Calculated properties

We ran r2SCAN meta-GGA on the Cu₃Pd (1 0 0) surface [I4/mmm] (5.5 Å thick) and found that its specific surface energy is 1.7 J/m².

We ran GGA-PBEsol on a neutral F interstitial in Al4N3P [Pm] (32-atom cell) (remark: doubtful) and found that its net μ_spin per cell is 0.321 μ_B and its maximum site-projected spin moment is 0.054 μ_B.